{"compound": "TiAgCuAl", "space_group": "P4mm", "system": "(110) surface, 6.0 Å film", "method": "TM", "E_vac − EF [eV]": 4.27}
{"compound": "Fe₂Ir", "space_group": "C2/m", "system": "(001) face, film thickness 17.5 Å", "method": "DFT (LDA)", "E_vac − EF [eV]": 5.27}
{"compound": "Nb₃Ru₄Al", "space_group": "P4/mmm", "system": "(110) face, film thickness 8.7 Å", "method": "r2SCAN+SOC", "E_vac − EF [eV]": 4.46}
{"compound": "Au₃Ag₄", "system": "(001)-cut slab, t ≈ 12 Å, outermost Ag atoms replaced with Pd", "method": "hybrid DFT (HSE06)", "remark": "doubtful", "E_vac − EF [eV]": 4.76}
{"compound": "Sr₂PdCuAs₂", "space_group": "P6̄m2", "system": "(112̄0) face, film thickness 6.3 Å", "method": "r2SCAN+rVV10", "E_vac − EF [eV]": 3.72}
{"compound": "AsTe₂", "system": "(0001)-cut slab, ~11 Å thick", "method": "DFT (r2SCAN)", "E_vac − EF [eV]": 5.27}
{"compound": "L10 NiFe", "space_group": "P4/mmm", "system": "(110) surface, 7.0 Å film", "method": "DFT (PBEsol)", "E_vac − EF [eV]": 4.75}
{"compound": "Ta₂Co₃Sn", "space_group": "P6₃/mmc", "system": "(101̄0) face, film thickness 12.9 Å", "method": "DFT (r2SCAN)", "E_vac − EF [eV]": 4.46}
{"compound": "V₃Mo₄", "space_group": "I4/mmm", "system": "(100) face, film thickness 4.6 Å", "method": "DFT (PBEsol)", "E_vac − EF [eV]": 4.06}
{"compound": "SnAsTe3", "system": "sheet", "method": "DFT (r2SCAN)", "E_vac − EF [eV]": 4.98}
{"compound": "Fe₂Pd₃Ni", "system": "(100)-cut slab, approximately 12 Å in thickness, {112}-oriented in the parent tetragonal frame, manganese in place of the outermost iron", "method": "BLYP", "E_vac − EF [eV]": 3.65}
{"compound": "WReTe₄", "space_group": "P1̄", "system": "freestanding sheet, layer count 2", "method": "OFR2", "E_vac − EF [eV]": 4.39}
{"compound": "CaNiPN", "system": "(100)-cut slab, around 7 Å in thickness, indices relative to the ordered structure's axes, outermost Ca exchanged for Ba", "method": "DFT (PBEsol)", "E_vac − EF [eV]": 2.46}
{"compound": "ordered Zr₀.₇₅Ti₀.₂₅N", "space_group": "I4/mmm", "system": "(100) face, film thickness 11.2 Å", "method": "MGGAC", "E_vac − EF [eV]": 2.19}
{"compound": "BaSbAs", "space_group": "P2₁/m", "system": "(010) face, film thickness 10.7 Å", "method": "DFT (r2SCAN)", "E_vac − EF [eV]": 3.26}
{"compound": "LuPb2", "space_group": "I4/mmm", "system": "(110) surface, 10.9 Å film", "method": "DFT (PBEsol)", "E_vac − EF [eV]": 3.81}